We ran DFT-r2SCAN on tetragonal Sr$_{2}$Pt$_{3}$AuAs$_{4}$ in P$\bar{4}$m2, No. 115 and found that its DOS at the Fermi level is 0.30 per eV per atom.